Simulation summary

lone Bi adatom at a square-microfaceted A step on Al(111)
functional: r²SCAN+rVV10
first-neighbour Al distance at the step foot: 2.83 Å
unsigned Hirshfeld atomic spin moment at the foot of the step: 0.00 Bohr magnetons